According to PET-MAD-S 1.6 (machine-learned potential), orthorhombic Pd3Al (Immm) has a maximum zone-centre phonon frequency ω_max of the modelled cell of 239.9 cm^-1. According to PBEsol, hexagonal BaAuCu (P-6m2) has a V/N of 25.3 Å³/atom. According to AM05, hexagonal YZrNi4Ga2 (P-6m2) has a V/N of 14.9 Å³/atom. According to HSE06+D3(BJ), monoclinic PtSnS4 (C2/m) has a maximum zone-centre phonon frequency ω_max of the modelled cell of 362.3 cm^-1. At the PBEsol level, hexagonal Ta2Sn (P6_3/mmc) shows an average DOS within approximately ±0.2 eV of the Fermi level of 0.805 states/eV per atom. At the LDA level, cubic MgHfPd2 (Fm-3m) shows an average DOS within approximately ±0.2 eV of the Fermi level of 0.590 states/eV per atom and an average band velocity magnitude at E_F of 6.070 10⁵ m/s. At the HSE06 level, orthorhombic BaNi2Si (Pmmn) shows a lowest Γ-point phonon frequency excluding acoustic modes (imaginary reported as negative) of 50.06 cm^-1. According to r2SCAN, monoclinic Cs2Ga2SeTe3 (C2) has a formation enthalpy of -0.90 eV atom⁻¹. At the PBEsol+DMFT level, NiNbTe (P3m1) (on the lattice of NiSbTe) shows a long-time d-shell moment in the paramagnet (maximum over sites) of 0.611 μB, a max. d-shell μ_inst of 1.865 μB and a mass enhancement factor of 1.441. At the LDA level, rhombohedral YAl2InO6 (R-3) shows a calculated E_g (direct) of 3.879 eV. According to PET-OMAD-S (machine-learned potential), monoclinic SnGeS2Se2 (C2) (remark: doubtful: it relaxed to a cell whose proportions differ from the given one's by over 8%; without LO-TO splitting) has a highest phonon wavenumber at q = 0 (without LO–TO splitting) of 346 cm^-1. According to MVS, ThSi2-type yttrium disilicide (I4_1/amd) (+3% uniaxial strain along [100]) has an average DOS within approximately ±0.2 eV of the Fermi level of 0.424 states/eV per atom.